Calculated properties

When Ca3 O7 V2 (#8) is calculated with r2SCAN+U, the energy above hull is 13 meV/atom and the density is 4.00 g/cm³.